Computed values

Formula	Symmetry	Case	Theory	Remark	Result
amorphous form of InGaZnO4	-	Ga atom (bonded to 4 O; to 5 O without the defect; 2.14 Å from the defect) at an O vacancy holding one H (charge -1; as H on metal; the missing O was bonded to 1 In, 1 Ga and 1 Zn; nearest metals In at 1.8 Å, Zn at 1.9 Å, Ga at 2.1 Å, In at 2.7 Å and In at 3.5 Å)	r2SCAN	such values missed their lab check; a learned potential made the glass; it may ionize in a larger cell; metals trap two of the electrons, and in HSE06 such forms are almost never as stable as charge +1	⁷¹Ga quadrupole coupling C_Q (eQV_zz/h) 29.4 MHz; quadrupole asymmetry parameter η 0.84
clean (001) surface of C54-TiSi2	-	reaction [C5H4N]* + Ru(tmm)(CO)3 → [C5H4N]Ru(tmm)(CO)2* + CO (Ru(tmm)(CO)3 = tricarbonyl(trimethylenemethane)ruthenium) at a full inhibitor layer of pyridine (bound by pyridine → C5H4N* + H*; 3.8 per nm²), less one molecule per cell,, A = 1.57 nm², P = 10 Pa	transition-state theory on optB88-vdW//r²SCAN+rVV10	not checked against measurements; a structure isn't fully relaxed; an upper limit; from a constrained structure, not a true saddle; the final products' energy is unknown; the slab has a lower form; the true top may be higher; with estimated vibrations	log₁₀ of the net reaction rate per surface site (s⁻¹) at 150 °C, side reactions ignored -22.8; log₁₀ of the net reaction rate per surface site (s⁻¹) at 250 °C, side reactions ignored -18.9; log₁₀ of the net reaction rate per surface site (s⁻¹) at 350 °C, side reactions ignored -16.2
monoclinic ZrO2	P21/c	interstitial Ti	r2SCAN	the spin is unsure; a lower state may be missing	number of singly occupied orbitals in the +4 charge state 0.0; number of singly occupied orbitals in the +3 charge state 1; number of singly occupied orbitals in the +2 charge state 0.0; number of singly occupied orbitals in the +1 charge state 1; number of singly occupied orbitals in the -1 charge state 1; number of singly occupied orbitals in the -2 charge state 0.0
zinc-blende SiC (3C, F-43m) with 6.25% B substitution on the Si sublattice (3.0×10²¹ dopants/cm³)	-	neutral dopants in a periodic supercell, undoped r2SCAN lattice parameters, without SOC	r2SCAN	not checked against measurements	band velocity at the Fermi surface normalized to the undoped band's (corrected for the dopant array's band folding) 1.02; unfolded spectral weight at the Fermi level 91 %; projection of the band onto B atoms at the Fermi surface 3.2 %; host band weight on the substitution site before doping (at the Fermi surface) 1.7 %
Σ7 (321)[-111] symmetric tilt grain boundary in rock-salt MgO	-	-	PBEsol	from thin grains and few k-points, so it can be tenths of an eV off; the two grains' band edges are offset, which narrows the gap	topmost occupied level with respect to the bulk VBM 0.54 eV; lowest unoccupied level minus the bulk CBM -1.05 eV
reactant complex of the gas-phase reaction MoF6 + cyclo[NHSiH2NHSiH2] → Mo(cyclo[NSiH2NHSiH2])F5 + HF	-	singlet; second reactant: a molecular model of a silazane ring of two Si; surface modeled: silicon nitride	ωB97M-V//ωB97X-D3(BJ)	not checked against measurements; a structure keeps a stray imaginary mode	relative enthalpy at 298 K (vs. separated reactants) -36.5 kJ mol⁻¹
InGaZnO4 (R3m) with Sn on 25% of the In sites (3.1×10²¹ cm⁻³)	-	crystal with Ga and Zn in separate layers, periodic array of neutral dopants, at the undoped r2SCAN lattice, no spin-orbit coupling	TASK on r²SCAN geometries	not checked against measurements	impurity potential seen by electrons 2.69 eV from E_C at a crystal momentum transfer of 1.12 Å⁻¹ (rms matrix element × V_cell) 52 eV Å³
second transition state in the aqueous cleavage of the Si-Si bond of Si(OH)2-Si on an edge of a ten-atom cage cut from silicon and capped with H, as on a (100) face (a cluster model of silicon) by OH⁻	-	3 further explicit waters, etchant at 1 mol/L, associative path; at this point: Si-Si breaks	ωB97M-V/SMD//B3LYP-D4	-	Wiberg bond index of the Si–Si bond to the leaving group 0.32; central Si atomic charge (IAO) 1.43 e; IAO charge on the leaving Si -0.33 e
Si0.5Ge0.5(100)-2×1 capped with one H per dimer atom	-	etch step (*Ge)Ge(OH)3 + H2O(g) + H2O(g) → *GeH + Ge(OH)4(g) + H2O(g) (H2O breaking the last Ge-Ge back bond, with a second H2O as the proton's relay; once the site has reacted with 2 H2O), 1.22 nm² supercell	ωB97M-V//r²SCAN+rVV10 with a CCSD(T) cluster correction	not checked against measurements; one random arrangement of the alloy	co-adsorption energy of both molecules before reaction (negative if bound) -0.92 eV; reaction energy from the separated reactants to the separated products 0.22 eV; reaction energy from the separated reactants to the adsorbed products, before desorption -0.68 eV; co-desorption energy of the two gaseous products 0.90 eV
the reaction CH2* → CH* + H* on Rh(111)	-	-	r²SCAN+rVV10//rev-vdW-DF2	the same calculation in rev-vdW-DF2 missed its lab check; the slab's lower magnetic state isn't used	intrinsic activation energy of the surface step, from the adsorbed reactant 0.04 eV
amorphous Si36O75H6 cell representing SiO2 with one OH per six silicon atoms	-	reaction Si-O + H2O → Si-OH + H-O of one molecule with one Si-O bond, attack on the Si of an SiO4 unit at one 1.64 Å bond chosen for a low saddle point, leaving O shared by 2 Si with a bridging angle of 120°	PBE0-D3(BJ) on r²SCAN+rVV10 geometries	not checked against measurements; the glass is a bond-switching model	reactant complex energy with respect to the isolated molecule and the empty glass -0.48 eV
3C-SiC	F-43m	Pt on C's site, charge +1, 1 unpaired electron, no free-carrier scattering	HSE06 (partly with r²SCAN force constants) + T-matrix and Boltzmann transport	the same calculation in r2SCAN missed its lab check on dopants that give free carriers; the defect's scattering is probably a little low; leaves out scattering by the defect's spin or reorientation; from a small supercell, whose images affect the defect strongly	number density of defects degrading the 300 K lattice thermal conductivity by 10% 2.1e+18 cm^-3; number density of defects degrading the 300 K lattice thermal conductivity by 50% 3.1e+19 cm^-3
amorphous form of Ga2O3	-	Ga atom (bonded to 4 O; 3.20 Å from the defect) at interstitial H (charge -1; as a hydroxyl; nearest metals Ga at 2.4 Å, Ga at 2.4 Å, Ga at 2.5 Å, Ga at 2.8 Å and Ga at 3.2 Å)	HSE06 on r²SCAN geometries	such values missed their lab check; a learned potential made the glass; metals trap two of the electrons, and in HSE06 such forms are almost never as stable as charge +1; includes a lasting rearrangement of the glass	⁷¹Ga quadrupole coupling C_Q (eQV_zz/h) 10.0 MHz
amorphous SiO2 with 4.1 Si-CH3 per nm²	-	etch step (*O)3Si(CH3) + HF(g) + NH3(g) → (*O)2SiF(CH3) + *OH + NH3(g) (HF breaking the Si-O back bond, with NH3 as the proton's relay), at the Si that starts bonded to O at 1.62, O at 1.64, O at 1.67 and C at 1.85 Å, whose 1.62 Å bond breaks, 1.45 nm² cell	transition-state theory on HSE06-D3(BJ)//r²SCAN+rVV10 with a ωB97M-V cluster correction	r2SCAN+rVV10 missed its lab check on barriers; may include the release of crowding strain; one patch of a glass that a learned potential made; one site of one small amorphous model; the products lie above the transition state	log10 of the rate constant in s⁻¹ for reaction from the adsorbed state at 25 °C 0.8; log10 of the rate constant in s⁻¹ for reaction from the adsorbed state at 250 °C 5.4; log10 of the rate constant in s⁻¹ for reaction from the adsorbed state at 600 °C 7.8
C2H5 adsorbed on Al-terminated θ-CuAl2(001) precovered with 4.1 C2H5 per nm²	-	supercell area of 1.46 nm²	rev-vdW-DF2	this method missed its lab check on clean surfaces; the surface itself rearranges	ΔE_form (ref. CH4(g) and H2(g)) 0.92 eV; ΔE_ads relative to the clean surface (positive = weaker adsorption) 0.07 eV
hydroxylated wurtzite ZnO(10-10), with 3.0 terminal OH, 3.0 bridging OH and 3.0 H2O per nm²	-	surface O atom (bonded to 3 Zn; accepting an H bond from O; 1.6 Å below the surface's top heavy atom; one of 4 alike)	HSE06 ΔSCF on r²SCAN+rVV10 geometries	-	oxygen 1s ionisation energy referred to the vacuum level and calibrated against one measured line 534.70 eV; O 1s CLS relative to the substrate component -0.25 eV
amorphous InGaZnO_x (In/Ga/Zn molar ratio 1/1/2)	-	In atom (bonded to 5 O; to 6 O without the defect; 2.19 Å from the defect) at an O vacancy (charge 0; the missing O was bonded to 3 In and 1 Zn; nearest metals In at 1.8 Å, Zn at 1.8 Å, In at 2.2 Å, In at 2.9 Å and Zn at 3.7 Å)	r2SCAN	not checked against measurements; a learned potential made the glass; with the core hole its sign may differ	initial-state chemical shift of the In 1s binding energy from its mean in the defect-free film 0.63 eV; initial-state chemical shift of the In 1s XPS binding energy from the same atom's defect-free value 0.39 eV
N-site OH substitutional in a freestanding hexagonal BN sheet	-	-	HSE06	not checked against measurements	formation energy when neutral (from O2 gas, H2 gas and N2 gas) -0.54 eV
CH2C(O)NC* fragmentation step giving CH2CO* + CN* on an Ni(111) slab	-	-	RPBE//rev-vdW-DF2	not checked against measurements	reaction energy with each species adsorbed separately -0.03 eV
bare Ru(0001)	-	reaction [C2H5S]* + HfCl4 → Cl* + [C2H5S]HfCl3 at a full inhibitor layer of diethyl sulfide (bound by Et2S → C2H5S* + C2H5*; 2.5 per nm²), 1.57 nm² cell, gas at 10 Pa	transition-state theory on rev-vdW-DF2//r²SCAN+rVV10	not checked against measurements; from a constrained structure, not a true saddle; the products lie above the transition state; with estimated vibrations	E_a(from adsorbed state, 250 °C) in the Arrhenius rate law 1.98 eV; base-10 logarithm of the unimolecular rate constant from the adsorbed state in s⁻¹ at 250 °C -6.0; log10 of the reaction probability per impingement at T = 250 °C -10.7
Ta-site Ru in amorphous TaN	-	unweighted average over sites	r2SCAN	not checked against measurements; a learned potential made the glass; some hops don't start from their lowest state; sites were chosen for an easy hop of the host's atom	migration barrier into a neighboring Ta vacancy 0.60 eV
β-Si3N4	P63/m	Si on N's site next to interstitial H, in its lowest form at each charge	HSE06	not checked against measurements	relaxation volume of the defect with charge 0 15.2 Å3; slope of the defect formation energy versus biaxial strain in the (001) plane (tensile positive) for charge state 0 -342 meV/%; strain sensitivity of the defect formation energy under [100] uniaxial tensile stress, signed minimum over orientations (q = 0) -211 meV/%; strain sensitivity of the defect formation energy under [100] uniaxial tensile stress, signed maximum over orientations (q = 0) 34 meV/%
vapor-phase ligand metathesis of CoCl2 with AlH3 giving CoHCl and AlH2Cl	-	-	ωB97M-V//ωB97X-D3(BJ)	not checked against measurements	ΔH_r(T = 298 K) -7.1 kJ mol⁻¹; molar Gibbs energy change on reaction at 100 °C and a pressure of 1 bar -14.7 kJ mol⁻¹; molar Gibbs energy change on reaction at 200 °C and a pressure of 1 bar -17.4 kJ mol⁻¹; molar Gibbs energy change on reaction at 300 °C and a pressure of 1 bar -20.3 kJ mol⁻¹; molar Gibbs energy change on reaction at 400 °C and a pressure of 1 bar -23.3 kJ mol⁻¹
surface reaction CH2CCH_ads → CHCCH_ads + H_ads on single-crystal Mo(321)	-	-	rev-vdW-DF2	this method missed its lab check	intrinsic activation energy of the surface step, from the adsorbed reactant 0.58 eV
free pair of neutral krypton and bismuth atoms	-	lowest electronic state found, relative to the separated-atom limit	scalar-relativistic ωB97M-V	not checked against measurements; lacks spin-orbit coupling, which matters here	pair interaction energy at an interatomic distance of 1.8 Å 14.99 eV; pair interaction energy at an interatomic distance of 2 Å 7.662 eV; pair interaction energy at an interatomic distance of 2.2 Å 4.088 eV; pair interaction energy at an interatomic distance of 2.4 Å 2.381 eV; pair interaction energy at an interatomic distance of 2.6 Å 1.602 eV; pair interaction energy at an interatomic distance of 2.8 Å 0.995 eV
complex ion [Ti(H2O)7]⁴⁺ dissolved in water	-	capped trigonal prismatic, singlet	B3LYP-D4/C-PCM with no outer waters	-	O–H bond length for the most positively charged H 0.976 Å; zero-point vibrational energy (ZPVE) 471.2 kJ mol⁻¹; ligancy of Ti 7
gaseous WF(OH)	-	name: fluoro(hydroxo)tungsten	B2GP-PLYP-D3(BJ)//ωB97X-D3(BJ)	not checked against measurements; a ground state's spin is unsure	ionisation energy (vertical) 7.72 eV; ionization energy (adiabatic) 7.67 eV; E(neutral) − E(anion) with both at the neutral equilibrium geometry 0.59 eV; EA (adiabatic) 0.70 eV
gaseous Ta(SH)	-	name: (sulfanyl)tantalum	r²SCAN-D4//ωB97X-D3(BJ)	the singlet is spin-contaminated, so the true gap is probably about twice this; a ground state's spin is unsure	E_el(S = 0) − E_el(S = 1) 0.29 eV
aqueous conversion of [CoCl2(OH)(H2O)2]⁻ (trigonal bipyramidal, quartet) to [CoCl2(OH)(H2O)]⁻ (tetrahedral, quartet)	-	atom balance closed with H2O(liq)	LC-ωPBE-D3(BJ)/SMD//B3LYP-D4 with no outer waters	not checked against measurements	ΔG° at 25 °C -18.6 kJ mol⁻¹
rhombohedral lanthanum aluminium oxide	-	Sn_La center, chemical potentials referenced to the elemental phases	rev-vdW-DF2 with HSE06 band edges	not checked against measurements	ΔH_f (E_F = E_VBM + E_g/2) 6.53 eV; lowest-formation-energy charge state at midgap -1 e
the reaction CH2NCH* → CH2N* + CH* on Si-terminated tetragonal WSi2(112)	-	-	harmonic transition-state theory on rev-vdW-DF2	this method missed its lab check on barriers; the surface itself rearranges; the barrier may be too low, as DFT didn't follow the whole path	log10 of the reverse rate constant in s⁻¹ at 300 °C, per site at unit coverages -5.5
gaseous Ga(NH2)2	-	name: diamidogallium	binary-encounter-Bethe (BEB) theory on Hartree-Fock orbitals with an ωB97M-V threshold	not checked against measurements	peak value of the total electron ionisation cross-section Q_ion 8.17 Å²; electron energy E_max at peak ionization cross section 77 eV